DFT (PBE) predicts that Au3La [Fm-3m, cubic] (in the unit cell of Mg3La) has a calculated bandgap of 0.00 eV.
DFT-LDA gives a two-dimensional (2D) nanosheet of Ga2Se2Te a calculated bandgap of 0.00 eV.
r2SCAN meta-GGA gives CdHgO2 [P4/mmm] a calculated bandgap of 0.00 eV.
HSE06 hybrid DFT predicts that a two-dimensional (2D) nanosheet of HfPtS2Se2 has a calculated bandgap of 1.19 eV.
HSE06@PBE predicts that BeBrCl [Ima2, orthorhombic] has a calculated bandgap of 7.02 eV.
WC gives FeCo3PdNi3 [P-4m2] (+2.4% uniaxial strain along [001]) a calculated bandgap of 0.00 eV.
GW (G₀W₀@PBE) predicts that GaAlN2 [P3m1, trigonal] has a calculated bandgap of 4.08 eV.
RPBE predicts that PbNi3SnS2 [R-3m, rhombohedral] (-1.2% (0001) biaxial strain) has a calculated bandgap of 0.00 eV.